Computed values

With CHGNet 0.3.0 (machine-learned potential), we obtain for the (001) surface of Ti$_2$Fe in I4/mmm, no. 139 (slab thickness = 9.4 Å) a surface formation energy of 1.11 J m⁻². Calculations on the (100) surface of CeSbTe in P4/nmm, no. 129 (slab thickness = 8.6 Å) with r2SCAN (remark: doubtful: the cell isn't fully relaxed) yield a surface formation energy of 0.66 J m⁻². Calculations on the (11-20) surface of Ba$_2$CaBiO$_6$ in R-3, no. 148 (slab thickness = 6.1 Å) with PBEsol yield a surface formation energy of 0.84 J m⁻². With r2SCAN+SOC, we obtain for the (10-10) surface of Y$_3$ZnGa$_3$Ge$_2$ in P-62m, no. 189 (slab thickness = 6.1 Å) (remark: doubtful: it includes the strain energy of another functional's geometry) a surface formation energy of 1.02 J m⁻². With r2SCAN, we obtain for the (010) surface of In2Ga2N3As in Cm (6.8 Å film) a surface formation energy of 0.61 J m⁻². With PBEsol, we obtain for the (10-10) surface of Zr2Fe3Si in P63/mmc (12.8 Å film) a surface formation energy of 2.70 J m⁻². With PBEsol, we obtain for the (010) surface of Ba$_2$Al in C2/m, no. 12 (slab thickness = 4.5 Å) a surface formation energy of 0.48 J m⁻². With r2SCAN, we obtain for the (010) surface of ScIn$_2$GaN$_4$ in Cm, no. 8 (slab thickness = 8.0 Å) a surface formation energy of 2.05 J m⁻². With BEEF-vdW, we obtain for the (110) surface of Zr$_2$CrZn in P4/mmm, no. 123 (slab thickness = 6.9 Å) (remark: doubtful: it includes the strain energy of another functional's geometry) a surface formation energy of 1.80 J m⁻². Calculations on the (110) surface of lithium aluminum diselenide in I-42d, no. 122 (slab thickness = 4.1 Å) with HSE06 yield a surface formation energy of 0.26 J m⁻². With LDA, we obtain for the (11-20) surface of Rb$_2$YScS$_4$ in P-3m1, no. 164 (slab thickness = 5.9 Å) (remark: doubtful: it includes the strain energy of another functional's geometry) a surface formation energy of 0.79 J m⁻². Calculations on the (010) surface of AgCuNiSn in Ama2, no. 40 (slab thickness = 4.5 Å) with SevenNet-l3i5 (machine-learned potential) yield a surface formation energy of 0.73 J m⁻². With PBEsol, we obtain for the (110) surface of V$_2$MoCr in P4/mmm, no. 123 (slab thickness = 6.3 Å) a surface formation energy of 3.13 J m⁻². Calculations on the (11-20) surface of SrPtZn in P6$_3$/mmc, no. 194 (slab thickness = 4.3 Å) with PET-OMat-S (machine-learned potential) yield a surface formation energy of 0.70 J m⁻². With HSE06, we obtain for the (100) surface of LaPdGeP in P4/nmm, no. 129 (slab thickness = 12.5 Å) (remark: doubtful: it includes the strain energy of another functional's geometry) a surface formation energy of 1.16 J m⁻². Calculations on the (11-20) surface of CsZnAs in P-6m2 (4.2 Å film) with r2SCAN+SOC yield a surface formation energy of 0.30 J m⁻². With LDA, we obtain for the (11-20) surface of HfTa2NbN4 in P3m1 (4.5 Å film) (remark: doubtful: it includes the strain energy of another functional's geometry) a surface formation energy of 3.05 J m⁻². With PBEsol, we obtain for the (001) surface of Ti5VRh6 in Immm (12.1 Å film) a surface formation energy of 2.42 J m⁻². Calculations on the (110) surface of HfTiMoCu in P4mm, no. 99 (slab thickness = 4.6 Å) with PBEsol yield a surface formation energy of 2.08 J m⁻². Calculations on the (001) surface of CsVSe2 in C2/c (8.0 Å film) with r2SCAN+rVV10 (remark: doubtful: it includes the strain energy of another functional's geometry) yield a surface formation energy of 0.54 J m⁻². With HSE06, we obtain for the (100) surface of La3GeN in P4/mbm (7.0 Å film) (remark: doubtful: it includes the strain energy of another functional's geometry) a surface formation energy of 0.71 J m⁻². With rigid-ion Morse (force field), we obtain for the (010) surface of lithium metazirconate in Cmmm, no. 65 (slab thickness = 14.2 Å) a surface formation energy of 0.73 J m⁻². With LDA, we obtain for the (0001) surface of VRh3 in P63/mmc (6.4 Å film) (remark: doubtful: it includes the strain energy of another functional's geometry) a surface formation energy of 2.93 J m⁻². With r2SCAN, we obtain for the (001) surface of KTiPSe$_5$ in C2/m, no. 12 (slab thickness = 13.1 Å) a surface formation energy of 0.07 J m⁻².